Task: estimate the r2SCAN result for the (100) cubic Rh3SnB surface [Pm-3m, No. 221].
Answer: surface formation energy 1.53 J m-2

Task: estimate the r2SCAN result for the (110) orthorhombic Ba2In2O5 surface (remark: may be polar).
Answer: surface formation energy 1.28 J m-2

Q: What does r²SCAN+rVV10 give for the (32-54) rhombohedral Ca6N2Te3 surface [R-3c, No. 167]?
A: The surface formation energy is 0.87 J m-2.

Task: estimate the r2SCAN result for the (001) surface of Y4Pt3Ga [Pmm2].
Answer: surface formation energy 1.00 J m-2

Task: estimate the r2SCAN result for the (22-1) monoclinic Cs16Hg7BeI8Br24 surface [Cm, No. 8].
Answer: surface formation energy 0.09 J m-2

Task: estimate the r²SCAN+rVV10 result for the (111) monoclinic Ba2BiTaO6 surface.
Answer: surface formation energy 0.75 J m-2

Q: What does r2SCAN give for the (131) surface of Mn5Ir [Cmmm]?
A: The surface formation energy is 1.79 J m-2.

Task: estimate the r2SCAN result for the (120) CaMgGeO4 olivine surface.
Answer: surface formation energy 1.23 J m-2

Q: What does r2SCAN give for the (221) cubic V3Te surface [Pm-3n, No. 223]?
A: The surface formation energy is 1.92 J m-2.

Q: What does r2SCAN give for the (20-21) hexagonal LuRu3B2 surface [P6/mmm, No. 191]?
A: The surface formation energy is 2.37 J m-2.

Task: estimate the r²SCAN+rVV10 result for the (010) monoclinic Be2GeSiN4 surface [Pc, No. 7].
Answer: surface formation energy 2.52 J m-2

Task: estimate the PBEsol result for the (10-13) hexagonal Th5Tc3 surface [P63/mcm, No. 193].
Answer: surface formation energy 1.26 J m-2

Task: estimate the r2SCAN result for the (31-1) monoclinic Sr2IrTaO6 surface [C2/m, No. 12].
Answer: surface formation energy 1.57 J m-2

Q: What does r2SCAN give for the (111) surface of Fe3CuN [Pm-3m]?
A: The surface formation energy is 1.96 J m-2.

Q: What does r²SCAN+rVV10 give for the (101) surface of BaC2O2N4·3H2O [Pnma]?
A: The surface formation energy is 0.23 J m-2.

Q: What does r2SCAN give for the (110) orthorhombic Nb36MnSi23 surface [Pmm2, No. 25]?
A: The surface formation energy is 2.22 J m-2.